DFT results

r²SCAN gives Sc$_2$HfO$_5$ in Cmcm a net magnetization of 0.0 μB/atom.

r2SCAN+U gives Ca$_8$Cr$_3$IrV$_4$O$_{24}$ in P-1 an energy above the lowest-energy combination of other phases of 51 meV per atom.

a model fitted to full electron-phonon transport (PBEsol, on bands fitted to HSE06's) gives In$_2$GaAlP$_4$ in I-42m (carriers: electrons) (remark: not converged) a maximum n-type power factor (direction-averaged, from a model fitted to full matrix elements) of 14 μW/(cm K²).

r²SCAN gives Mg4Al11Ge4BN20 in P1 a volume of 11 Å^3/atom.

r2SCAN+rVV10 predicts that Ag$_4$Pd$_4$Au$_2$Po$_4$Te$_7$ in P-3m1 has a formation enthalpy of -0.1 eV atom⁻¹.

r2SCANh predicts that calcium dichromate in P2$_1$ has a computed energy gap of 4.0 eV.

r2SCAN+rVV10 gives Be$_3$SiSb$_2$Te$_2$ in P-4m2 an incompressibility of 63 GPa.

HSE06, with r2SCAN's spin-orbit correction gives ThNa2Br6 in #58 a computed energy gap of the photodiode's absorbing layer of 5.25 eV.

r²SCAN gives KAgTa$_2$Si$_4$O$_{14}$ in Pc a net magnetization of 0.0 μB/atom.

GGA-PBEsol predicts that Sr2Se7O16 in P1 has a volume of 17 Å^3/atom.

r²SCAN predicts that Sc$_3$NiH$_4$ in P4/mmm has a modulus of rigidity of 56 GPa and an E of 143 GPa.

HSEsol gives CsHgScSe$_3$ in P2$_1$/m a formation enthalpy of -1.3 eV atom⁻¹.

r²SCAN gives Sr$_3$Ti$_3$O$_8$ in Pmmm (remark: the magnetic order is undecided) a maximum on-site magnetic moment of 0.13 μB, a saturation magnetic polarisation J$_s$ of 0.03 T, a magnitude of the spin polarization at the Fermi level of 46 % and an energetic preference for ferromagnetism over the lowest-lying alternative ordering of 2 meV per magnetic atom.

Boltzmann equation in r2SCAN+rVV10 gives In$_2$SeS$_2$ in I4$_1$md a fraction of the phonon thermal conductivity carried by interband tunneling at 300 K (r2SCAN BTE) of 7.98 %, a ratio of largest to smallest principal lattice thermal conductivity at 300 K from the phonon Boltzmann equation at the r²SCAN level of 1.14, a 300 K lattice thermal conductivity (LTC) in the lowest-κ direction from r2SCAN Boltzmann transport calculations of 1.28 W m-1 K-1, a r2SCAN BTE mode-averaged phonon linewidth normalized by frequency at 300 K of 2.74 % and a Tr(κ$_L$)/3 at 300 K from DFT (r2SCAN) and the Boltzmann transport equation of 1.39 W m-1 K-1.

r²SCAN predicts that Sc3Ni3Si in Cmcm has a calculated density of 5.10 g/cm³, an energy above the lowest-energy combination of other phases of 51 meV per atom, an E$_{coh}$ per atom of 5.00 eV atom⁻¹ and a density of states at the Fermi level of 0.57 per eV per atom.

G0W0 from r2SCAN (with r2SCAN's spin-orbit coupling added) predicts that PbSn$_3$O$_8$ in Immm has a computed smallest direct gap from G0W0 with spin-orbit coupling of 2.24 eV and a computed energy difference between the lowest direct and fundamental quasiparticle gaps (G₀W₀ including spin–orbit coupling) of 0.00 eV.

r²SCAN gives Ta2Mo2C3 in C2/m an incompressibility of 247 GPa.

r2SCAN+rVV10 gives beryllium selenide in P6$_3$mc a modulus of rigidity of 57 GPa and an E of 138 GPa.

PBEsol, with HSE06's band energies predicts that silicon carbide in P4$_2$/mnm (carriers: electrons) has a μ$_e$ (best axis, full e–ph matrix elements) of 1800 cm²/Vs, a basal-plane electron mobility (tetragonal, trigonal or hexagonal crystal) of 1800 cm²/Vs, an electron mobility along the c axis of 1400 cm²/Vs, a weighted electron mobility μ(m*$_{DOS}$/m$_e$)^(3/2) of 720 cm²/Vs, an electron momentum scattering time of 340 fs and a magnitude of the thermoelectric power α for electron doping of 10¹⁸ cm⁻³ within that model of 360 uV/K.

G0W0 with spin-orbit coupling predicts that cubic HfO2 in Fm-3m has a computed energy gap of 5.8 eV. Measurements on HfO2 (amorphous) find a band gap of 5.7 eV (electron energy loss spectroscopy).

HSE gives Ge$_3$O$_3$N$_2$ in Cmc2$_1$ a computed smallest direct gap of 4.31 eV.

Boltzmann equation in r2SCAN+U gives RhWO$_4$ in Cmmm (temperature: 300) (remark: without scattering by spins) an average lattice thermal conductivity at 300 K (r2SCAN+U) of 41.8 W m-1 K-1, a lattice thermal conductivity along the least conductive direction at 300 K (BTE, r2SCAN+U) of 22.47 W m-1 K-1 and a ratio of maximum to minimum directional lattice thermal conductivity at 300 K from the Boltzmann transport equation with r2SCAN+U of 3.32.

r²SCAN gives ScTaMn$_3$Co in P2$_1$3 a maximum on-site magnetic moment of 3.11 μB, a saturation magnetic polarisation J$_s$ of 1.04 T and a magnitude of the spin polarization at the Fermi level of 46 %.

r²SCAN gives TiTa2N3 in P63/mmc a volume of 10 Å^3/atom.

GGA-PBEsol gives Cu$_3$Ge$_{15}$O$_{26}$ in Pm a volume of 10 Å^3/atom.

HSE gives ZnBeO$_2$ in Pna2$_1$ a computed energy gap of 4.8 eV.

HSE gives GeF4 in I4/mmm a computed energy gap of 6.1 eV.

HSE gives Mg$_2$ZnSb$_6$ in I4$_1$22 a computed smallest direct gap of 0.22 eV.

r²SCAN gives YCu$_3$Sc$_2$S$_6$ in P2/m an incompressibility of 76 GPa.

r²SCAN gives Ca6Sn2NCl in Fm-3m a volume of 26 Å^3/atom.

r2SCAN+U gives Ga2Ti3V2O12 in C2/m a modulus of rigidity of 46 GPa and an E of 121 GPa.

Boltzmann equation in PET-MAD, on a structure that the potential relaxed and DFT didn't gives BeCo$_2$O$_4$ in Fd-3m (temperature: 300) a κ$_C$/(κ$_P$ + κ$_C$) at 300 K (phonon BTE, ML potential) of 0.86 %, a proportion of heat-carrying phonon scattering due to 4-phonon interactions at 300 K (Peierls-Boltzmann equation, machine-learning force field) of 2.1 %, a cutoff MFP giving half of the total lattice thermal conductivity at 300 K by the BTE with a machine-learned force field of 104.0 nm, a κ$_{ph}$(300 K) along a from Boltzmann transport with a machine-learned force field of 68.76 W m-1 K-1, a κ$_{ph}$,b (300 K, MLIP + BTE) of 68.76 W m-1 K-1 and a lattice contribution to the c-axis thermal conductivity at 300 K from Boltzmann transport theory with a machine learning potential (MLP) of 68.76 W m-1 K-1.